{"compound": "A15 V3Au", "system": "-1.2% biaxial strain in the (001) plane", "method": "r²SCAN", "remark": "without LO-TO splitting", "highest zone-center phonon [cm⁻¹]": 256}
{"compound": "orthorhombic Sr2HfSe4", "space_group": "Pbam", "method": "r²SCAN", "remark": "without LO-TO splitting", "highest zone-center phonon [cm⁻¹]": 212}